{"formula": "rhombohedral ordered Hg0.75Zn0.25Se0.75Te0.25", "sg": "No. 160", "xc": "Stillinger-Weber (force field)", "modulus of rigidity (Hill average) [GPa]": 20.28, "Young's modulus (Voigt–Reuss–Hill average) [GPa]": 54.06, "elastic modulus C11 [GPa]": 82.59, "elastic modulus C12 [GPa]": 40.71, "elastic modulus C13 [GPa]": 37.70, "elastic modulus C33 [GPa]": 87.37}
{"formula": "rhombohedral NaLuS2", "sg": "No. 166", "case": "(0001)-plane biaxial strain: +3%, cell clamped out of plane", "xc": "AM05", "computed smallest valence-to-conduction band gap at the same k-point [eV]": 3.241}
{"formula": "GaAl3PSb3", "sg": "Cm", "xc": "DFT-LDA", "cell volume per atom [Å³/atom]": 26}
{"formula": "monoclinic ordered Zr0.5Ti0.5VN", "sg": "No. 6", "xc": "GGA-PBEsol", "cell volume per atom [Å³/atom]": 12}
{"formula": "orthorhombic Cu2HgPbS2Te2", "sg": "No. 42", "xc": "PET-MAD-S 1.6 (machine-learned potential)", "minimum optical phonon frequency ω_min at the Γ point (imaginary modes negative) [cm^-1]": 35.59}
{"formula": "rhombohedral Hg2Ga2O5", "sg": "No. 160", "xc": "MACE-MPA-0+D3(BJ) (machine-learned potential)", "remark": "without LO-TO splitting", "highest phonon wavenumber at q = 0 (without LO–TO splitting) [cm^-1]": 560}
{"formula": "monoclinic GaAl3N3As", "sg": "No. 6", "xc": "GGA-PBEsol", "transverse acoustic velocity vT in polycrystalline form [km s⁻¹]": 3.992, "Debye temperature (elastic) [K]": 560.5}
{"formula": "cubic Sc2RuNi", "sg": "No. 225", "xc": "SOGGA11", "Debye temperature (elastic) [K]": 382.1}